Calculated properties

crystal; symmetry; method; mean Bader basin volume (Co) [Å³]; mean Bader basin volume (Mn) [Å³]; mean Bader basin volume (O) [Å³]
cobalt manganese oxide Co3MnO8; R-3m; r2SCAN+U+rVV10; 6.7; 6.7; 11.7